Calculated properties

## cubic Y4RhAg (F-43m, no. 216)
r²SCAN results
incompressibility: 62 GPa